Calculated properties

amorphous InGaZnO4 of low density (4.75 g/cm³), O atom (bonded to 1 In, 1 Ga and 1 Zn; 3.59 Å from the defect) at an O vacancy (charge 0; the missing O was bonded to 2 Ga and 1 Zn; nearest metals Ga at 2.1 Å, Ga at 2.4 Å, Zn at 2.6 Å, In at 3.6 Å and In at 3.6 Å) | DFT-r2SCAN (remark: such values missed their lab check; a learned potential made the glass) | quadrupole coupling C_Q of ¹⁷O 4.77 MHz | field-gradient asymmetry η 0.18
amorphous Ga-Zn mixed oxide with a molar Ga-to-Zn ratio of 1:1, O atom (bonded to 2 Ga and 2 Zn at 1.87 to 2.10 Å), pristine structure from quench run 2 | DFT-r2SCAN (remark: such values missed their lab check; a learned potential made the glass) | quadrupole coupling C_Q of ¹⁷O 3.03 MHz | field-gradient asymmetry η 0.72